First-principles data

formula	case	theory	remark	energy of the transition state relative to the gas-phase reactant [eV]
reaction Ni(dmap)2* → Ni(CH3N(CH3)CHCH(CH3)O)(dmap)* + H* on Ni/Si-terminated NiSi(111) precovered with 2.6 N(CH3)2 per nm²	1.54 nm² cell, dmap: 1-dimethylamino-2-propoxide	rev-vdW-DF2	this method missed its lab check on clean surfaces' barriers; the layer rearranges into a higher form than its reference, and a lower one may exist; any barrier to entering the layer is left out	-0.47